Ta(NMe2)5 adsorbed on bare α-quartz SiO2(0001), closed by siloxane bridges, not dissociated, surface concentration 0.70E14 cm-2 / r2SCAN+rVV10 / d_min(H_ads···O_surf), nonbonded 2.57 angstrom / largest Δd(Ta-N) on adsorption -0.062 angstrom